Simulation summary

With DFT (r2SCAN), we obtain for CaY2Ni9 in R-3m a volume of 14.2 Å³ per atom.
With hybrid DFT (HSE06), we obtain for BaMn2CmO6 in P4/mmm a theoretical band gap of 0.00 eV.
Calculations on TaVF6 in R-3m with r²SCAN with spin–orbit coupling yield an orbital moments (spins along c, Ta) of 0.013 μB, an orbital moments (spins along c, V) of -0.033 μB, an orbital moments (spins along a, Ta) of -0.252 μB and an orbital moments (spins along a, V) of -0.032 μB.
Calculations on K2TiOS2 in C2/c with DFT (r2SCAN) yield a theoretical least direct gap of 1.82 eV.
With r²SCAN+rVV10, we obtain for TlSbCl6 in C2/c a hole mass (along a) of 4.5 m_e, a hole mass (along b) of 7.7 m_e and a hole mass (normal to the ab plane) of 11 m_e.
Calculations on C19H14N4OS in P-1 with hybrid DFT (HSE06) yield a theoretical band gap of 2.89 eV.
With DFT (r2SCAN), we obtain for Ca3Ce2ZrP6 in C2/m an energy above hull of 9 meV/atom, a cohesive energy of 4.85 eV/atom and a density of 3.98 g/cm³.
Calculations on Ca2YS3 in Immm with DFT (r2SCAN) yield an interband ε2 (0.5 eV) of 0.53, an interband ε2 (0.75 eV) of 0.16, an interband ε2 (1 eV) of 2.2, an interband ε2 (1.25 eV) of 1.3, an interband ε2 (1.5 eV) of 0.90 and an interband ε2 (2 eV) of 0.45.
Calculations on CsNiCuH6 in P312 with DFT (r2SCAN) yield a volume of 12.1 Å³ per atom.
With DFT (r2SCAN), we obtain for SrPd2In2 in Pnma a formation energy of -0.69 eV per atom.
With DFT (r2SCAN), we obtain for K2Lu(CO3)(PO4) in P21/m a nearest neighbours (C–O) of 1.24 Å, a nearest neighbours (P–O) of 1.54 Å, a nearest neighbours (Lu–O) of 2.18 Å and a nearest neighbours (K–O) of 2.58 Å.
Calculations on Ta2AuAl in I4/mmm with DFT (r2SCAN) yield an elastic constant (C11) of 226 GPa, an elastic constant (C12) of 218 GPa, an elastic constant (C13) of 133 GPa, an elastic constant (C33) of 296 GPa, an elastic constant (C44) of 118 GPa and an elastic constant (C66) of 136 GPa.
Calculations on Sc2Mg2Ag2AuZn in P-4m2 with DFT (r2SCAN) (remark: metallic, and in good metals electrons carry most of the heat) yield a bulk over shear modulus of 2.33, a longitudinal sound speed of 4.37 km/s, a transverse sound speed of 2.28 km/s, a mean sound speed of 2.55 km/s, a Debye temperature of 288 K and a minimum lattice thermal conductivity of 0.71 W/(m K).
Calculations on TlBr2 in Pnna with r²SCAN+rVV10 yield a gap slope with pressure of -259 meV/GPa, a theoretical gap slope with log volume of 4.11 eV, a theoretical least direct gap slope with log volume of 4.11 eV and a hydrostatic bulk modulus of 15.8 GPa.
With r²SCAN+U shifted to the HSE06 gap, we obtain for CeCr(BO3)2 in R-3 a refractive index at 589 nm (across c) of 1.89 and a refractive index at 589 nm (along c) of 1.82.
Calculations on h-zirconium ruthenium phosphide in P-62m with DFT (r2SCAN) yield a colour CIELAB (L*) of 78, a colour CIELAB (a*) of -1, a colour CIELAB (b*) of 2 and a colour CIELAB (C*) of 2.